Relaxed structures from a DFT study of a Ga vacancy near the interface of SiO2 on the polar faces of GaN

They can include metastable forms and reference structures, such as a clean host or a free molecule. Learned potentials proposed many of the starting structures, and made any amorphous part.

A periodic cell (Ga78H6N75O73Si33, charge -1, net moment 2 μB), relaxed in HSE06:
265
Lattice="11.4786 0 0 -0.4415 11.4701 0 0.483 -0.349 25.1699" pbc="T T T"
N 2.296 8.86 0.444
N 8.45 7.219 0.511
N 4.582 11.124 0.622
N 9.371 4.197 0.702
N 3.213 5.743 0.724
N 0.11 6.491 0.721
N 5.403 8.023 0.698
N 6.239 4.89 0.754
N 10.703 9.577 0.827
N 1.881 0.468 0.855
N 10.302 1.201 0.915
N 7.185 1.936 0.911
N 1 3.475 0.853
N 7.709 10.365 0.853
N 4.1 2.728 0.98
Ga 4.06 9.355 1.247
Ga 8.006 5.447 1.278
Ga 1.866 7.075 1.29
Ga 10.25 7.748 1.274
Ga 7.19 8.558 1.341
Ga 1.022 10.094 1.341
Ga 6.746 0.124 1.407
Ga 3.706 0.89 1.381
Ga 8.966 2.446 1.449
Ga 2.751 4.004 1.446
Ga 11.116 4.752 1.378
Ga 4.987 6.214 1.382
Ga 0.555 1.712 1.513
Ga 5.867 3.197 1.541
Ga 9.447 10.897 1.503
N 10.238 7.785 3.239
N 4.077 9.321 3.225
N 3.664 0.896 3.349
N 11.133 4.722 3.314
N 8.045 5.505 3.26
N 4.97 6.268 3.316
N 1.875 7.059 3.253
N 7.178 8.545 3.285
N 1.011 10.07 3.284
N 6.737 0.128 3.357
N 0.572 1.678 3.426
N 8.936 2.444 3.393
N 2.75 3.989 3.374
N 9.405 10.853 3.419
N 5.851 3.202 3.451
Ga 3.175 5.804 3.934
Ga 8.504 7.271 3.949
Ga 5.398 8.062 3.93
Ga 1.895 0.367 3.986
Ga 10.275 1.176 4.029
Ga 7.176 1.909 4.018
Ga 4.063 2.69 4.014
Ga 0.981 3.481 4.001
Ga 9.368 4.25 3.973
Ga 6.3 5.012 3.988
Ga 0.107 6.527 3.98
Ga 2.331 8.806 4.014
Ga 10.734 9.541 3.951
Ga 7.625 10.323 3.977
Ga 4.526 11.075 3.98
N 3.375 5.621 5.848
N 1.872 0.392 5.931
N 0.972 3.454 5.931
N 9.333 4.216 5.915
N 6.296 5.01 5.934
N -0.012 6.469 5.857
N 8.47 7.293 5.904
N 5.423 8.069 5.901
N 2.385 8.918 5.893
N 10.734 9.561 5.898
N 7.63 10.335 5.931
N 4.56 11.109 5.937
N 10.268 1.162 5.974
N 7.156 1.922 5.951
N 4.06 2.693 5.964
Ga 3.636 0.877 6.546
Ga 8.921 2.447 6.535
Ga 11.127 4.755 6.501
Ga 10.292 7.769 6.503
Ga 1.033 10.03 6.549
Ga 9.416 10.812 6.539
Ga 6.751 0.136 6.567
Ga 0.576 1.668 6.559
Ga 5.843 3.224 6.552
Ga 2.702 3.971 6.574
Ga 8.059 5.518 6.575
Ga 5.01 6.314 6.591
Ga 7.18 8.561 6.565
Ga 4.074 9.308 6.56
N 6.769 0.141 8.529
N 3.641 0.896 8.508
N 0.599 1.669 8.524
N 8.914 2.446 8.467
N 5.841 3.229 8.506
N 2.715 3.999 8.506
N 11.129 4.695 8.463
N 5.004 6.275 8.546
N 10.249 7.805 8.48
N 7.194 8.561 8.538
N 1.01 10.097 8.547
N 9.432 10.81 8.496
N 8.034 5.508 8.55
N 1.941 7.036 8.637
N 4.142 9.322 8.559
Ga 0.126 6.507 8.912
Ga 10.264 1.169 9.005
Ga 7.162 1.947 9.124
Ga 4.05 2.716 9.054
Ga 9.368 4.214 9.111
Ga 2.348 8.841 9.116
Ga 4.552 11.135 9.112
Ga 1.899 0.393 9.204
Ga 0.965 3.459 9.172
Ga 6.278 4.981 9.232
Ga 3.256 5.735 9.182
Ga 8.509 7.286 9.177
Ga 5.464 8.033 9.206
Ga 10.75 9.54 9.182
Ga 7.675 10.341 9.159
N 0.23 6.52 10.813
N 10.235 1.183 10.887
N 3.99 2.757 10.943
N 7.128 1.957 11.077
N 9.358 4.204 11.055
N 3.241 5.754 11.111
N 2.379 8.811 11.084
N 7.744 10.37 11.113
N 4.54 11.153 11.104
N 0.901 3.431 11.199
N 8.513 7.271 11.166
N 5.49 8.051 11.232
N 10.797 9.488 11.236
N 1.929 0.406 11.278
N 6.224 4.955 11.252
Ga 4.134 9.342 11.453
Ga 11.108 4.846 11.564
Ga 10.358 7.602 11.616
Ga 6.801 0.161 11.689
Ga 3.744 1.042 11.71
Ga 0.441 1.577 11.671
Ga 8.925 2.415 11.651
Ga 5.722 3.118 11.712
Ga 1.895 7.003 11.742
Ga 9.543 10.905 11.662
Ga 2.716 3.99 11.784
Ga 8.029 5.451 11.754
Ga 7.278 8.621 11.876
Ga 1.098 10.034 11.909
Ga 4.925 6.268 11.957
O 10.647 6.04 13.026
O 10.951 0.316 13.175
O 4.883 2.059 13.203
H 2.715 3.913 13.315
H 1.665 6.943 13.258
O 6.652 -0.145 13.435
O 8.953 2 13.418
O 8.205 5.307 13.547
O 7.405 8.958 13.671
O 1.48 9.773 13.661
O 4.801 6.375 13.787
Si 9.828 0.93 14.234
Si 9.628 5.581 14.217
Si 7.076 10.373 14.389
O 8.495 11.137 14.747
Si 4.961 2.423 14.802
O 6.064 3.63 14.88
O 3.159 8.068 14.913
Si 2.384 9.485 14.942
O 10.163 4.26 14.957
O 3.545 10.628 14.979
Si 3.931 6.665 15.112
O 3.517 2.915 15.336
O 2.816 5.481 15.309
O 9.632 6.821 15.261
O 10.591 1.682 15.447
O 5.419 1.195 15.736
O 0.989 3.492 15.686
O 6.109 10.248 15.699
Si 10.899 3.202 15.921
Si 2.496 4.022 15.923
O 7.376 5.834 16.024
Si 4.743 11.076 15.976
Si 6.785 4.309 16.161
O 1.528 9.546 16.299
Si 8.53 6.931 16.423
O 4.784 6.767 16.532
O 7.912 3.293 16.7
O 8.198 8.506 16.656
O 10.501 9.857 16.859
O 5.638 4.435 17.302
O 10.355 3.337 17.46
O 2.627 4.126 17.507
Si 0.494 9.576 17.508
Si 9.022 9.637 17.487
O 4.259 10.797 17.493
O 8.111 10.959 17.681
Si 5.279 5.925 17.848
O 9.123 6.45 17.849
Si 8.828 3.195 18.038
O 0.527 8.156 18.307
O 0.913 10.783 18.521
O 6.612 6.42 18.676
O 8.576 1.81 18.812
Si 2.757 4.86 18.918
O 4.076 5.808 18.915
Si 4.891 -0.194 19.026
Si 8.018 0.307 18.99
Si 8.146 5.961 19.048
O 9.375 9.19 19.008
O 8.369 4.353 19.084
O 6.432 0.259 19.158
O 1.47 5.794 19.212
O 4.004 1.142 19.276
Si 0.995 7.291 19.6
O 2.916 3.639 19.941
Si 1.205 -0.15 20.049
O 4.035 10.033 20.007
O 2.273 8.04 20.237
O 1.657 1.388 20.264
Si 3.138 2.084 20.281
O 8.167 11.081 20.333
O 8.611 6.618 20.436
Si 9.441 10.098 20.354
O 10.707 11.089 20.469
O 11.233 7.126 20.649
Si 2.878 9.364 20.946
O 1.691 10.455 21.038
Si 9.769 7.357 21.296
O 9.487 8.944 21.465
O 3.966 2.18 21.657
O 5.337 0.037 22.365
O 3.243 8.917 22.464
Si 4.823 1.479 22.817
O 9.635 6.759 22.814
O 5.723 8.964 23.423
O 4.925 4.497 23.506
O 11.047 4.618 23.542
O 1.135 7.649 23.515
O 9.797 2.247 23.612
O 6.031 2.253 23.571
O 8.356 4.412 23.636
O 2.333 5.048 23.562
O 1.113 1.174 23.739
O 6.968 6.577 23.662
O 7.776 -0.244 23.82
O 4.27 6.922 23.817
O 8.318 8.648 23.827
Si 2.301 8.698 23.795
Ga 5.59 10.701 23.813
O 9.894 10.666 23.833
Ga 0.771 5.901 23.946
Si 8.52 7.064 23.949
O 1.673 10.205 23.867
O 3.682 1.061 23.953
Ga 6.598 4.012 23.981
Ga 10.848 0.901 24.119
Si 9.789 3.782 24.053
Si 3.776 5.392 24.103
Si 5.73 7.566 24.106
Si 2.311 0.28 24.273
Si 8.434 10.177 24.26
H 1.495 3.068 25.003
H 11.134 9.348 24.983
H 7.635 1.551 25.058
H 4.657 2.39 25.136

A periodic cell (Ga78H6N75O73Si33, charge -2, net moment 1 μB), relaxed in HSE06:
265
Lattice="11.4786 0 0 -0.4415 11.4701 0 0.483 -0.349 25.1699" pbc="T T T"
N 2.298 8.892 0.429
N 8.454 7.251 0.507
N 4.593 11.16 0.604
N 9.377 4.228 0.69
N 6.249 4.923 0.74
N 3.221 5.774 0.71
N 0.113 6.521 0.709
N 5.414 8.057 0.683
N 1.892 0.506 0.845
N 1.012 3.509 0.839
N 10.709 9.614 0.808
N 7.719 10.396 0.839
N 10.313 1.233 0.906
N 7.196 1.969 0.898
N 4.113 2.762 0.967
Ga 4.072 9.391 1.231
Ga 8.016 5.479 1.279
Ga 1.873 7.106 1.276
Ga 10.257 7.786 1.262
Ga 7.198 8.591 1.342
Ga 1.025 10.133 1.33
Ga 6.757 0.158 1.399
Ga 3.719 0.924 1.375
Ga 8.977 2.48 1.446
Ga 2.762 4.037 1.44
Ga 11.123 4.78 1.368
Ga 4.997 6.247 1.372
Ga 0.566 1.749 1.509
Ga 5.88 3.231 1.535
Ga 9.457 10.93 1.499
N 1.888 7.102 3.227
N 10.245 7.833 3.217
N 4.102 9.363 3.196
N 6.753 0.17 3.345
N 3.682 0.935 3.337
N 11.148 4.756 3.297
N 8.062 5.545 3.257
N 4.986 6.306 3.301
N 7.193 8.583 3.28
N 1.015 10.118 3.262
N 0.588 1.723 3.417
N 8.952 2.486 3.384
N 5.871 3.243 3.44
N 2.766 4.03 3.364
N 9.418 10.895 3.412
Ga 3.187 5.853 3.922
Ga 5.41 8.101 3.926
Ga 1.912 0.409 3.98
Ga 10.292 1.22 4.024
Ga 7.195 1.95 4.017
Ga 4.083 2.732 4.008
Ga 0.997 3.526 4.002
Ga 9.388 4.291 3.978
Ga 6.315 5.054 3.989
Ga 0.113 6.571 3.951
Ga 8.524 7.312 3.955
Ga 2.35 8.858 3.979
Ga 10.748 9.58 3.95
Ga 7.638 10.363 3.974
Ga 4.542 11.111 3.977
N 3.41 5.665 5.824
N -0.022 6.518 5.804
N 2.418 9.012 5.824
N 1.893 0.453 5.919
N 7.188 1.968 5.947
N 4.095 2.739 5.95
N 0.996 3.509 5.93
N 9.36 4.259 5.917
N 6.32 5.056 5.931
N 8.492 7.34 5.909
N 5.441 8.109 5.891
N 10.752 9.608 5.895
N 7.649 10.38 5.921
N 4.59 11.154 5.926
N 10.292 1.212 5.963
Ga 3.666 0.924 6.528
Ga 8.95 2.493 6.545
Ga 11.159 4.83 6.507
Ga 10.33 7.807 6.517
Ga 1.07 10.073 6.523
Ga 9.434 10.866 6.527
Ga 6.774 0.184 6.565
Ga 0.599 1.719 6.557
Ga 5.874 3.27 6.555
Ga 2.74 4.026 6.562
Ga 8.084 5.559 6.577
Ga 5.025 6.357 6.604
Ga 7.194 8.605 6.558
Ga 4.083 9.343 6.555
N 6.797 0.19 8.522
N 3.684 0.95 8.484
N 0.63 1.711 8.53
N 8.953 2.488 8.479
N 5.888 3.273 8.508
N 2.775 4.049 8.477
N 11.158 4.772 8.46
N 1.971 7.059 8.549
N 10.288 7.847 8.505
N 7.214 8.607 8.528
N 4.161 9.36 8.547
N 1.061 10.137 8.505
N 9.444 10.878 8.479
N 8.065 5.544 8.552
N 5.035 6.314 8.551
Ga 10.291 1.217 9.031
Ga 4.089 2.772 9.042
Ga 0.237 6.571 8.979
Ga 7.2 1.988 9.14
Ga 1.02 3.546 9.097
Ga 9.417 4.262 9.123
Ga 8.525 7.326 9.145
Ga 2.352 8.786 9.081
Ga 10.79 9.627 9.107
Ga 4.576 11.167 9.094
Ga 1.958 0.414 9.152
Ga 6.303 5.031 9.244
Ga 3.227 5.84 9.166
Ga 5.477 8.074 9.2
Ga 7.694 10.384 9.155
N 10.309 1.231 10.945
N 4.049 2.804 10.928
N 0.162 6.562 10.946
N 7.175 1.985 11.1
N 0.989 3.523 11.075
N 9.4 4.217 11.055
N 3.269 5.801 11.118
N 2.387 8.861 11.084
N 10.831 9.612 11.118
N 7.756 10.409 11.101
N 4.565 11.195 11.073
N 8.519 7.325 11.164
N 5.499 8.092 11.232
N 1.985 0.451 11.265
N 6.274 5.005 11.276
Ga 0.578 1.716 11.421
Ga 10.339 7.805 11.379
Ga 4.136 9.387 11.43
Ga 11.15 4.832 11.636
Ga 6.814 0.186 11.697
Ga 3.798 1.092 11.704
Ga 8.973 2.445 11.713
Ga 5.77 3.162 11.703
Ga 9.542 10.938 11.69
Ga 2.768 4.047 11.759
Ga 8.099 5.482 11.763
Ga 1.904 7.049 11.758
Ga 7.272 8.669 11.878
Ga 1.111 10.078 11.888
Ga 4.935 6.306 11.964
O 4.883 2.048 13.19
O 10.7 -0.055 13.323
H 2.7 3.863 13.279
H 1.739 6.977 13.278
O 11.074 5.323 13.38
O 6.122 11.263 13.42
O 8.965 1.928 13.456
O 8.398 5.269 13.52
O 1.39 9.696 13.643
O 7.401 8.969 13.678
O 4.778 6.361 13.806
Si 9.732 0.792 14.314
Si 9.788 5.324 14.318
Si 6.966 10.341 14.425
Si 4.925 2.38 14.796
O 6.076 3.54 14.911
Si 2.295 9.429 14.926
O 3.129 8.042 14.971
O 3.409 10.619 14.962
O 8.258 11.183 14.965
Si 3.894 6.625 15.126
O 3.469 2.885 15.294
O 9.897 4.07 15.321
O 2.769 5.441 15.318
O 9.742 6.664 15.273
O 10.61 1.521 15.477
O 5.338 1.133 15.728
O 5.937 10.132 15.68
O 0.911 3.438 15.758
Si 2.437 3.973 15.91
O 7.429 5.692 16.029
Si 4.616 11.021 15.962
Si 10.848 3.016 16.053
Si 6.802 4.187 16.207
O 1.435 9.485 16.283
Si 8.602 6.785 16.401
O 4.766 6.692 16.544
O 8.219 8.359 16.624
O 7.845 3.124 16.822
O 10.429 9.832 16.889
O 5.624 4.358 17.312
O 2.646 4.048 17.491
Si 0.43 9.549 17.507
Si 8.952 9.53 17.485
O 4.131 10.758 17.483
O 10.34 3.042 17.619
O 7.991 10.812 17.725
Si 5.27 5.846 17.851
O 9.141 6.33 17.863
Si 8.788 3.03 18.14
O 0.48 8.145 18.339
O 0.874 10.769 18.499
O 6.614 6.324 18.68
O 8.479 1.669 18.936
Si 2.731 4.801 18.892
O 4.068 5.725 18.926
Si 4.781 -0.239 19.012
Si 7.916 0.165 19.036
O 9.308 9.071 19.005
O 8.369 4.25 19.14
O 1.444 5.752 19.127
Si 8.148 5.859 19.055
O 6.329 0.154 19.175
O 3.929 1.119 19.26
Si 0.967 7.227 19.583
O 2.808 3.592 19.941
Si 1.123 -0.209 20.037
O 3.911 10.007 20
O 1.614 1.308 20.32
Si 3.075 2.046 20.285
O 2.252 7.937 20.251
Si 9.383 10.002 20.335
O 8.603 6.538 20.444
O 8.054 10.908 20.369
O 10.602 11.062 20.389
O 11.226 7.014 20.647
Si 2.788 9.299 20.94
O 1.539 10.321 21.022
Si 9.768 7.279 21.29
O 9.527 8.872 21.457
O 3.948 2.175 21.632
O 5.334 0.052 22.353
O 3.211 8.91 22.456
Si 4.823 1.498 22.796
O 9.634 6.735 22.827
O 5.726 8.991 23.405
O 6.037 2.277 23.534
O 4.923 4.513 23.497
O 11.061 4.625 23.532
O 2.337 5.095 23.546
O 1.103 7.687 23.524
O 9.802 2.267 23.603
O 8.357 4.419 23.619
O 1.121 1.208 23.728
O 6.977 6.604 23.653
O 7.785 -0.221 23.802
O 4.286 6.944 23.803
Si 2.281 8.727 23.798
O 8.336 8.675 23.808
Ga 5.599 10.727 23.801
O 9.902 10.695 23.814
O 3.689 1.096 23.942
Ga 0.766 5.928 23.939
Si 8.525 7.091 23.95
O 1.681 10.245 23.855
Si 9.792 3.802 24.044
Ga 6.6 4.033 23.969
Ga 10.858 0.928 24.115
Si 3.782 5.421 24.093
Si 5.74 7.596 24.094
Si 8.445 10.204 24.248
Si 2.319 0.318 24.267
H 7.652 1.584 25.045
H 1.507 3.099 24.989
H 11.135 9.386 24.965
H 4.667 2.423 25.123

A periodic cell (Ga78H6N75O73Si33, charge -3), relaxed in HSE06:
265
Lattice="11.4786 0 0 -0.4415 11.4701 0 0.483 -0.349 25.1699" pbc="T T T"
N 2.301 8.89 0.428
N 8.457 7.252 0.508
N 4.596 11.159 0.605
N 9.381 4.228 0.687
N 6.254 4.92 0.734
N 3.227 5.77 0.7
N 0.12 6.519 0.71
N 5.417 8.059 0.679
N 1.895 0.505 0.844
N 1.015 3.507 0.834
N 10.712 9.615 0.807
N 7.722 10.398 0.838
N 10.317 1.234 0.908
N 7.2 1.968 0.9
N 4.118 2.758 0.962
Ga 4.074 9.388 1.24
Ga 8.018 5.478 1.289
Ga 1.883 7.096 1.295
Ga 10.264 7.785 1.27
Ga 7.2 8.591 1.35
Ga 1.029 10.13 1.339
Ga 6.759 0.158 1.409
Ga 3.722 0.925 1.389
Ga 2.767 4.036 1.448
Ga 11.129 4.779 1.376
Ga 4.999 6.245 1.379
Ga 0.571 1.751 1.517
Ga 8.98 2.482 1.454
Ga 5.881 3.233 1.542
Ga 9.46 10.93 1.506
N 1.903 7.09 3.228
N 10.251 7.833 3.218
N 4.104 9.359 3.196
N 6.754 0.169 3.349
N 3.686 0.931 3.341
N 11.155 4.756 3.298
N 8.07 5.543 3.258
N 5.002 6.307 3.288
N 7.2 8.584 3.281
N 1.017 10.115 3.265
N 0.59 1.72 3.42
N 8.957 2.488 3.388
N 5.875 3.243 3.441
N 2.767 4.017 3.352
N 9.419 10.897 3.415
Ga 5.412 8.09 3.93
Ga 1.917 0.406 3.988
Ga 10.297 1.222 4.031
Ga 7.196 1.953 4.024
Ga 4.082 2.738 4.026
Ga 1.011 3.528 4.01
Ga 9.398 4.295 3.988
Ga 6.313 5.058 4.005
Ga 3.213 5.832 4.012
Ga 0.135 6.573 3.959
Ga 8.531 7.31 3.96
Ga 2.351 8.839 3.987
Ga 10.751 9.579 3.955
Ga 7.64 10.362 3.981
Ga 4.541 11.103 3.987
N 3.378 5.699 5.838
N -0.051 6.529 5.802
N 2.411 9.05 5.82
N 1.889 0.461 5.924
N 1.01 3.516 5.933
N 9.381 4.258 5.923
N 6.362 5.049 5.936
N 8.49 7.346 5.911
N 5.441 8.1 5.887
N 10.747 9.615 5.899
N 7.651 10.378 5.926
N 4.596 11.138 5.933
N 10.297 1.215 5.969
N 7.196 1.965 5.951
N 4.106 2.705 5.957
Ga 3.672 0.918 6.525
Ga 8.955 2.498 6.544
Ga 5.871 3.277 6.542
Ga 2.782 4.1 6.522
Ga 11.182 4.838 6.504
Ga 10.319 7.816 6.519
Ga 4.08 9.322 6.55
Ga 1.064 10.087 6.523
Ga 9.431 10.872 6.528
Ga 6.774 0.183 6.562
Ga 0.609 1.739 6.555
Ga 8.095 5.557 6.575
Ga 4.96 6.313 6.553
Ga 7.18 8.597 6.554
N 6.797 0.192 8.523
N 3.684 0.948 8.488
N 0.628 1.719 8.536
N 8.954 2.492 8.483
N 5.891 3.273 8.505
N 2.779 4.054 8.466
N 11.159 4.78 8.463
N 5.034 6.313 8.538
N 10.279 7.856 8.513
N 7.208 8.611 8.529
N 1.054 10.148 8.508
N 9.44 10.884 8.483
N 8.071 5.547 8.557
N 1.948 7.079 8.605
N 4.156 9.36 8.551
Ga 10.291 1.222 9.03
Ga 4.086 2.78 9.023
Ga 0.223 6.577 8.989
Ga 1.957 0.422 9.143
Ga 7.199 1.993 9.132
Ga 1.033 3.56 9.078
Ga 9.42 4.266 9.121
Ga 3.225 5.846 9.133
Ga 8.517 7.33 9.142
Ga 2.345 8.802 9.085
Ga 10.787 9.633 9.105
Ga 4.575 11.167 9.085
Ga 6.298 5.038 9.222
Ga 5.469 8.064 9.181
Ga 7.689 10.385 9.15
N 4.049 2.805 10.918
N 10.31 1.235 10.951
N 0.145 6.566 10.966
N 7.177 1.987 11.099
N 0.993 3.534 11.065
N 9.4 4.219 11.058
N 3.27 5.805 11.107
N 2.385 8.876 11.096
N 10.828 9.62 11.12
N 7.752 10.412 11.101
N 4.566 11.198 11.07
N 8.511 7.33 11.168
N 5.496 8.094 11.23
N 1.981 0.456 11.269
N 6.275 5.01 11.273
Ga 0.584 1.73 11.396
Ga 10.328 7.815 11.376
Ga 4.137 9.389 11.419
Ga 11.151 4.832 11.637
Ga 6.81 0.19 11.69
Ga 3.794 1.095 11.686
Ga 8.972 2.448 11.71
Ga 5.769 3.169 11.682
Ga 2.772 4.055 11.744
Ga 1.905 7.052 11.738
Ga 9.538 10.942 11.687
Ga 8.096 5.484 11.756
Ga 7.264 8.673 11.872
Ga 1.107 10.085 11.889
Ga 4.931 6.308 11.95
O 4.876 2.051 13.188
O 10.675 -0.076 13.336
H 2.702 3.868 13.267
H 1.748 6.979 13.264
O 11.088 5.274 13.399
O 6.12 11.278 13.42
O 8.966 1.935 13.46
O 8.405 5.274 13.518
O 7.395 8.979 13.678
O 1.368 9.697 13.653
O 4.773 6.36 13.804
Si 9.72 0.791 14.315
Si 9.792 5.311 14.317
Si 6.957 10.349 14.422
Si 4.917 2.38 14.787
O 6.071 3.537 14.915
Si 2.285 9.427 14.923
O 3.127 8.045 14.977
O 3.395 10.621 14.963
O 8.239 11.195 14.982
Si 3.889 6.625 15.119
O 3.464 2.887 15.296
O 9.88 4.068 15.341
O 2.761 5.445 15.322
O 9.748 6.655 15.274
O 10.604 1.517 15.481
O 5.324 1.134 15.728
O 5.925 10.133 15.675
O 0.903 3.437 15.766
Si 2.429 3.974 15.906
O 7.428 5.686 16.032
Si 4.606 11.023 15.957
Si 10.84 3.011 16.056
Si 6.799 4.182 16.208
O 1.433 9.478 16.288
Si 8.605 6.777 16.397
O 4.762 6.689 16.542
O 8.22 8.352 16.623
O 7.837 3.116 16.828
O 10.425 9.831 16.892
O 5.623 4.356 17.316
O 2.642 4.047 17.489
Si 0.427 9.545 17.509
Si 8.947 9.525 17.484
O 4.125 10.755 17.481
O 10.334 3.032 17.626
O 7.984 10.806 17.727
Si 5.267 5.845 17.848
O 9.14 6.324 17.863
Si 8.781 3.024 18.143
O 0.474 8.143 18.343
O 0.872 10.766 18.499
O 6.612 6.323 18.679
O 8.47 1.663 18.941
Si 2.729 4.798 18.89
O 4.066 5.722 18.926
Si 4.774 -0.243 19.009
Si 7.909 0.158 19.038
O 9.303 9.068 19.004
O 8.363 4.247 19.141
O 1.443 5.75 19.127
Si 8.145 5.857 19.055
O 6.323 0.145 19.175
O 3.925 1.117 19.252
Si 0.964 7.224 19.586
O 2.805 3.588 19.938
Si 1.12 -0.212 20.038
O 3.901 10.005 19.998
O 2.25 7.934 20.25
O 1.615 1.303 20.319
Si 3.076 2.042 20.285
Si 9.381 9.998 20.335
O 8.601 6.537 20.442
O 8.05 10.901 20.369
O 10.596 11.062 20.382
O 11.222 7.006 20.646
Si 2.784 9.295 20.946
O 1.53 10.313 21.021
Si 9.766 7.274 21.295
O 9.531 8.868 21.453
O 3.956 2.169 21.624
O 5.333 0.046 22.357
O 3.211 8.905 22.455
Si 4.827 1.494 22.796
O 9.63 6.733 22.827
O 5.731 8.99 23.396
O 6.041 2.276 23.523
O 4.93 4.516 23.484
O 11.062 4.633 23.526
O 2.345 5.098 23.53
O 1.108 7.686 23.519
O 9.817 2.271 23.594
O 8.36 4.411 23.608
O 1.124 1.199 23.72
O 6.982 6.608 23.651
O 7.786 -0.223 23.794
O 4.292 6.944 23.796
Si 2.286 8.723 23.808
O 8.346 8.678 23.804
O 1.692 10.245 23.849
Ga 5.6 10.724 23.811
O 9.902 10.701 23.807
O 3.687 1.101 23.935
Si 9.797 3.804 24.045
Ga 6.604 4.032 23.976
Ga 0.776 5.925 23.95
Si 8.527 7.095 23.957
Ga 10.863 0.93 24.125
Si 3.789 5.42 24.091
Si 5.742 7.598 24.096
Si 2.322 0.316 24.271
Si 8.448 10.207 24.25
H 7.656 1.584 25.048
H 1.507 3.096 24.985
H 11.138 9.387 24.965
H 4.672 2.416 25.12
